DFT results

## ZrTiN2 in R-3m
PET-OMat-S (machine-learned potential) results
enthalpy of formation: -1.75 eV atom⁻¹